r2SCAN+rVV10 predicts that tetrakis(dimethylamido)hafnium adsorbed on a full inhibitor layer of methanethiol (bound by MeSH → CH3S* + ½ H2; 8.1 per nm²), less one molecule per cell, on clean (110) facet of W (1.48 nm² supercell) (remark: not checked against measurements; the reference layer relaxed to a lower form) has an E_ads of the molecule (negative = bound) of -0.83 eV.

RPBE//r2SCAN+rVV10 gives the reaction O-SiH(NMe2)2* + O3 → O-SiH(NMe2)(NMeCH2-OOOH)* (oxidant's insertion; following O-H* + SiH(NMe2)3 → O-SiH(NMe2)2* + HNMe2; the grafted Si is bonded to one O of the surface) on silanol-terminated SiO₂(101) in the α-cristobalite structure, α_OH = 4.9 OH/nm² (single silanols only) (1.63 nm² surface cell) (remark: not checked against measurements) a reaction energy ΔE, separated reactants → product of -1.34 eV and a reaction energy ΔE, separated reactants → product, at the most favorable site found of -1.53 eV.

DFT (r2SCAN) gives a Ga atom (bonded to 4 O; 3.51 Å from the defect) at an O vacancy holding two H (charge +2; as one H on metal and a hydroxyl; the missing O was bonded to 1 In, 1 Ga and 1 Zn; nearest metals Zn at 1.9 Å, In at 2.1 Å, Ga at 2.7 Å, Zn at 3.4 Å and Zn at 3.4 Å) in amorphous InGaZnO4 of low density (5.53 g/cm³) (remark: not checked against measurements; a learned potential made the glass; without the cell's charged background, about 0.2 eV higher per unit of positive charge; with the core hole its sign may differ) a ΔE_B(Ga 1s, initial state) with respect to the pristine-film Ga average of 0.34 eV and an initial-state Ga 1s core-level binding energy shift relative to the same atom in the defect-free structure of 0.12 eV.

DD-r2SCAN gives a carbon self-interstitial neighboring a hydrogen interstitial in C (carbon) (space group Fd3̄m) (lowest-energy configuration for each charge state) an Ω_rel at q = 0 of 12.7 Å³, a lower bound over defect orientations of the formation energy change per unit tensile biaxial strain in the (001) plane, defect charge 0 of -843 meV/%, a maximum dE_f/dε over defect orientations for biaxial tensile strain in the (001) plane, charge state 0 of -304 meV/%, a rate of change of the formation energy with uniaxial-stress tensile strain along [110], q = 0, lowest value over orientations of -438 meV/% and a dE_f/dε for uniaxial stress ∥ [110] (ε > 0 in tension, q = 0, max. over orientations) of -149 meV/%.

PBE0-D3(BJ) gives the gas-phase reaction Al(hfac)3 + H2O → Al(OH)(hfac)2 + Hhfac (hfac: hexafluoroacetylacetonato) (remark: not checked against measurements; the saddle lies below the separated products; the barrier from the reactants' complex may be much higher) an enthalpy of activation at 298 K (one step, relative to separated reactants) of 88.4 kJ mol⁻¹ and an entropic term ΔS‡ of the one-step barrier at 298 K and 1 bar, measured from separated reactants of -131 J/(mol K).

DFT (r2SCAN) predicts that hcp Ru (112̄2)[11̄00] symmetric tilt grain boundary containing Cu (0.95 nm² per solute atom) (remark: not checked against measurements; the host has moments that may be an artifact) has a solute segregation energy at the fracture surface, lowest-energy site of both surfaces, relative to a substitutional site in bulk Ru (negative means attraction to the surface) of -1.21 eV.

scalar-relativistic MP2 gives a neutral Sr atom interacting with a neutral Hg atom in vacuum (collision treated classically, repulsive wall only, lowest state found, as a function of relative translational energy) (remark: not checked against measurements) a momentum-transfer cross section at 100 eV of 5.44 Å², a momentum-transfer cross section at 300 eV of 3.46 Å², a momentum-transfer cross section at 1000 eV of 1.99 Å² and a momentum-transfer cross section at 3000 eV of 1.09 Å².

ωB97X-D3(BJ) gives gaseous NbHCl4 a permanent electric dipole moment (μ) of 0.23 D.

scalar-relativistic LDA predicts that a neutral He atom interacting with a neutral W atom in vacuum (lowest-energy state found, with respect to the isolated atoms) (remark: not checked against measurements; lacks spin-orbit coupling, which matters here) has an E_int at R = 0.6 Å of 140.5 eV, an E_int at R = 0.7 Å of 82.71 eV, an E_int at R = 0.8 Å of 50.44 eV, an E_int at R = 0.9 Å of 31.33 eV, an E_int at R = 1 Å of 19.61 eV and an E_int at R = 1.1 Å of 12.25 eV.

hybrid DFT (HSE06) gives a Hf atom (bonded to 7 O at 1.92 to 2.77 Å; 3.2 Å from the defect's centre; 0.6 Å into the monoclinic HfO2 from the interface) at interstitial H (charge -1; 1.2 Å into the monoclinic HfO2 from the interface) in a stack of interface model of monoclinic HfO₂(001) on a-SiO₂ (remark: one small model of the interface) a q_IAO(Hf) in the ground state of 1.64 e.

r2SCAN-D4//ωB97X-D3(BJ) predicts that the gas-phase dissociative ionization e⁻ + Ti(SH)2 → Ti(SH)⁺ + SH + 2 e⁻ (remark: not checked against measurements) has a thermodynamic threshold energy at 0 K of 10.53 eV.

scalar-relativistic r2SCAN predicts that a neutral Si atom interacting with a neutral Te atom in vacuum (lowest-energy electronic state found) has an E(HOMO) at a distance of 1.2 Å of -3.87 eV, an E(HOMO) at a distance of 1.3 Å of -4.25 eV, an E(HOMO) at a distance of 1.4 Å of -4.65 eV, an E(HOMO) at a distance of 1.5 Å of -5.03 eV, an E(HOMO) at a distance of 1.6 Å of -5.37 eV and an E(HOMO) at a distance of 1.8 Å of -5.91 eV.

ωB97M-V//ωB97X-D3(BJ) gives gaseous SiH2(CF3) (name: dihydrido(trifluoromethyl)silicon) a silicon 3p content of the orbital vacated by vertical electron removal of 74 %, a silicon 3s content of the orbital vacated by vertical electron removal of 10 %, a hydrogen 1s content of the orbital vacated by vertical electron removal of 5 %, a proportion of the orbital losing an electron on vertical ionization that is not described by the free atoms' occupied shells of 5 % and a √⟨r²⟩ of the orbital emptied upon vertical ionization of 1.6 Å.

scalar-relativistic r2SCAN gives a neutral As atom interacting with a neutral W atom in vacuum (lowest-energy electronic state found) an energy spacing of the two most stable electronic configurations identified at an interatomic distance of 1.3 Å of 0.12 eV, an energy spacing of the two most stable electronic configurations identified at an interatomic distance of 1.4 Å of 0.74 eV, an energy spacing of the two most stable electronic configurations identified at an interatomic distance of 1.5 Å of 0.98 eV, an energy spacing of the two most stable electronic configurations identified at an interatomic distance of 1.6 Å of 0.81 eV, an energy spacing of the two most stable electronic configurations identified at an interatomic distance of 1.8 Å of 0.75 eV and an energy spacing of the two most stable electronic configurations identified at an interatomic distance of 2 Å of 0.87 eV.

r2SCAN+rVV10 gives a gain peak (mostly the wag of CH2 bonded to C and Zn) in the infrared difference spectrum (after less before, reacting groups only, field normal to the surface, 20 cm-1 line width) of the step O-H* + ZnEt2 → O-ZnEt* + C2H6 on hydroxylated monoclinic HfO₂(1̄11) with terminal and bridging OH densities of 2.3 and 2.3 nm⁻² respectively (cell area 1.3 nm²) (remark: such values missed their lab check in r2SCAN+rVV10; the product may have lower forms) a vibrational frequency in the harmonic approximation of 1180 cm^-1.

optB88-vdW//rev-vdW-DF2 predicts that CHC(O)O adsorbed on Ir(211) (remark: the same calculation in rev-vdW-DF2 missed its lab check) has an energy of formation from CH₄(g), H₂O(g) and H₂(g) of 2.33 eV.

scalar-relativistic LDA predicts that a neutral C atom interacting with a neutral Sb atom in vacuum (lowest-energy state found, with respect to the isolated atoms) (remark: not checked against measurements) has an E_int at R = 1.1 Å of 31.94 eV, an E_int at R = 1.2 Å of 18.09 eV, an E_int at R = 1.3 Å of 8.826 eV, an E_int at R = 1.4 Å of 2.799 eV, an E_int at R = 1.5 Å of -0.966 eV and an E_int at R = 1.6 Å of -3.180 eV.

rev-vdW-DF2 predicts that the Langmuir–Hinshelwood reaction between Al(CH₃CH(CH₂)CH₃)3* and TiBr₄* giving Al(CH₃CH(CH₂)CH₃)3Br* and TiBr₃* on an Al-terminated γ-TiAl(110) slab (remark: this method puts whole depositions too far uphill) has a reaction energy relative to isolated adsorbed species, without coadsorbate interactions of 0.16 eV.

dielectric-dependent range-separated hybrid r2SCAN gives an adatom of Au on free-standing monolayer GaSe (remark: such values missed their lab check) an ε(+/0) − E_v of 1.50 eV, an E_c − ε(+/0) of 2.24 eV, a CTL (+1/0) w.r.t. vacuum of -5.30 eV, an ε(0/-) − E_v of 2.99 eV, an E_c − ε(0/-) of 0.74 eV and a CTL (0/-1) w.r.t. vacuum of -3.80 eV.

r2SCAN with semicore states gives an O atom (bonded to 1 In, 1 Ga and 2 Zn at 1.88 to 2.53 Å) in amorphous 5:1:6 indium-gallium-zinc oxide (non-defective cell, melt-quench realization 3) (remark: such values missed their lab check; a learned potential made the glass) a NQCC C_Q for ¹⁷O of 3.27 MHz.

ωB97M-V//ωB97X-D3(BJ) gives gaseous CH2FBr (name: bromofluoromethane) a bromine 4p content of the orbital vacated by vertical electron removal of 92 %, a hydrogen 1s content of the orbital vacated by vertical electron removal of 5 % and a √⟨r²⟩ of the orbital emptied upon vertical ionization of 1.4 Å.

DFT (r2SCAN) predicts that a Zn atom (neighbours O at 1.95, 1.97 and 2.06 Å; nearest metal Zn at 2.70 Å; 1.8 Å from the defect) at an O vacancy (charge +1; the missing O was bonded to 1 Ga and 2 Zn; nearest metals Zn at 1.5 Å, Zn at 1.8 Å, Ga at 2.9 Å, Zn at 3.0 Å and Zn at 3.5 Å) in amorphous gallium zinc oxide with an atomic Ga:Zn ratio of 1:5 (remark: not checked against measurements; a learned potential made the glass; it may ionize in a larger cell; the isotropic part lacks core polarization; this form is never the stable one in HSE06) has an a_iso(⁶⁷Zn) of 159 MHz, a principal ⁶⁷Zn hyperfine coupling constant of smallest magnitude of 149 MHz, a principal value of A(⁶⁷Zn) with the second-largest magnitude of 160 MHz and a zinc-67 principal hyperfine parameter A of largest magnitude of 167 MHz.

r2SCAN+rVV10 predicts that XeF₂ adsorbed on bare θ-TaN(0001), ending in Ta (coverage 1.12 per nm², reacted: split into Xe (on Ta) and 2 × F (on Ta), 2 Xe-F bonds opened) (remark: this method missed its lab check; the surface is metastable, as it has a lower form) has a reactive adsorption energy from the gas (negative if exothermic) of -9.38 eV.

DFT (PBEsol) gives Cd segregated at the Σ9 (221)[11̄0] symmetric tilt grain boundary in fcc Al (0.96 nm² per solute atom) (remark: only its sign in r2SCAN was checked against measurements) a Δ(2γ_int) per solute atom in the Rice-Wang model, solute in the as-cleaved position (negative = embrittling) of -0.31 eV.

PBE0-D3(BJ) predicts that the gas-phase reaction PH2(tBu) + HF → PH2F + isobutane has an imaginary frequency of the transition state (absolute value) of 1019 cm^-1, a F-H distance of the breaking bond at the TS of 1.363 Å, a P-C distance of the breaking bond at the TS of 2.330 Å, an interatomic distance between carbon and hydrogen in the transition state, for the bond that forms of 1.297 Å and an interatomic distance between phosphorus and fluorine in the transition state, for the bond that forms of 2.082 Å.

rev-vdW-DF2 predicts that the dissociation of adsorbed MoOCl₂ into adsorbed MoCl₂ and O on Mo(110) (remark: this method missed its lab check; the saddle has no imaginary mode on a rigid slab) has an activation energy from the adsorbed reactant of 0.19 eV.

ωB97M-V//ωB97X-D3(BJ) gives the gas-phase EI fragmentation pathway Ir(CO)(PH₃) + e⁻ → [Ir(CO)]⁺ + PH₃ + 2e⁻ (remark: not checked against measurements) a thermodynamic threshold energy at 0 K of 10.18 eV.

r2SCAN-D4//PBE0-D3(BJ) gives the gas-phase reaction BiH2(OEt) → BiH2(OH) + C2H4 (remark: not checked against measurements) a ΔH(298 K) of reaction of 69.1 kJ mol⁻¹.

r2SCAN+rVV10 gives the Mo(110)/w-AlN(0001)/Mo(110) capacitor in short circuit (8 cation planes thick, bcc Mo strained to fit the film, abrupt single-domain model, polarized from bottom to top, with one N moved from the film's outermost layer into the electrode at the bottom interface, one per 42 Å², neutral cell) (remark: not checked against measurements) a distance between the vacant site and its nearest N neighbour in the relaxed structure of 2.91 Å, a distance between the vacant site and its nearest Mo neighbour in the relaxed structure of 1.88 Å, a distance between the vacant site and its nearest Al neighbour in the relaxed structure of 1.69 Å and a distance from the moved N to the nearest Mo (after relaxation) of 1.94 Å.

DFT (r2SCAN) gives an interstitial N at the Σ5 symmetric tilt grain boundary (210)[001] in Al₃Sc with the L12 (Cu3Au) structure (most favorable segregation site, 1 solute per 1.12 nm²) a solute-to-nearest-Al distance for the N solute of 1.93 Å, a solute-to-nearest-Sc distance for the N solute of 2.17 Å and a Voronoi atomic volume of segregated N of 10.9 Å³.

r2SCAN+rVV10 gives the reaction N-H* + Hf(NEtMe)4 → N-Hf(NEtMe)3* + HNEtMe (Hf(NEtMe)4 = tetrakis(ethylmethylamido)hafnium) at a full inhibitor layer of acetylacetone (enol) (bound by Hacac + NH2* → C5H7O2* + NH3; 3.4 per nm²) on amorphous Si₃N₄, surface groups: 4.3 NH₂/nm² + 4.3 NH/nm² (1.16 nm² supercell) (remark: not checked against measurements; from a constrained structure, not a true saddle; its edge-sharing tetrahedra may be unusually reactive; one patch of a glass that a learned potential made; the slab has a lower form) a TS energy relative to separated reactants of 6.74 eV, an E_a from the adsorbed state of 7.64 eV and a shift of the transition-state energy by the inhibitor, inhibited less uninhibited surface, each at its best site of 7.51 eV.

transition-state theory on r2SCAN+rVV10 (no better than guessing on published processes) gives the initial uptake of tricarbonyl(trimethylenemethane)ruthenium after the inhibitor N,N-dimethylaniline (100 Pa; a layer with a one-molecule gap in each cell wherever it stays) on clean TiN(100) versus NH₂/NH-terminated amorphous Si₃N₄ (4.3 and 4.3 nm⁻², respectively) (precursor pressure at the surface 10 Pa) (remark: this method missed its lab check on sticking probabilities; first steps on ideal surfaces, not a film's selectivity; one patch of a glass that a learned potential made; the limits are for a further step that takes 1 s or no time; the slab has a lower form; this approach missed its lab check on selectivity) a lower limit of the base-10 logarithm of the rate of uptake on TiN(100) relative to that on Si₃N₄ at 150 °C of 9.4, a lower limit of the base-10 logarithm of the rate of uptake on TiN(100) relative to that on Si₃N₄ at 250 °C of 5.3, a lower limit of the base-10 logarithm of the rate of uptake on TiN(100) relative to that on Si₃N₄ at 350 °C of -1.1, an upper bound on log10(r_TiN(100)/r_Si₃N₄) at 150 °C of 13.4, an upper bound on log10(r_TiN(100)/r_Si₃N₄) at 250 °C of 13.8 and an upper bound on log10(r_TiN(100)/r_Si₃N₄) at 350 °C of 11.4.